First-principles data

[GGA-PBEsol] monoclinic dilithium peroxide (C2/m, #12): orientationally averaged electronic relative permittivity ε_r,∞ = 2.899, polarization-averaged long-wavelength refractive index = 1.703
[PET-MAD-S 1.6 (machine-learned potential)] Hf2N2S (P63/mmc) (remark: without LO-TO splitting): maximum zone-center phonon frequency (no LO-TO splitting) = 616 1/cm
[r²SCAN] tetragonal intermetallic Au2PdZn (P4/mmm, #123) (remark: doubtful): unit-cell edge length c = 6.980 Å
[r2SCAN+rVV10] orthorhombic nickel sulfarsenide (Pmn21, #31): density of electronic states g(E) within roughly 0.2 eV on either side of the Fermi level = 0.591 states/eV per atom
[GGA-PBEsol] tetragonal intermetallic Ti4MoCo3 (P4/mmm, #123): second-order elastic constant C33 = 324.3 GPa, second-order elastic constant C44 = 49.10 GPa, ν (Hill average) = 0.372, longitudinal sound speed in the polycrystalline material = 6.005 km/s, transverse acoustic velocity v_T in polycrystalline form = 2.708 km/s, Debye temperature Θ_D from the average sound velocity = 383.6 K
[HSE12s] cubic intermetallic W3Ta (Pm-3n, #223) (remark: doubtful): density of electronic states g(E) within roughly 0.2 eV on either side of the Fermi level = 0.644 states/eV per atom
[r²SCAN] ScSeF (P63/mmc): reciprocal of the direction-averaged inverse hole effective mass = 0.505 m₀
[PET-OMat-S (machine-learned potential)] cubic LiCu2Si (lithium copper silicide) (Fm-3m, #225): ΔH_f = -0.23 eV atom⁻¹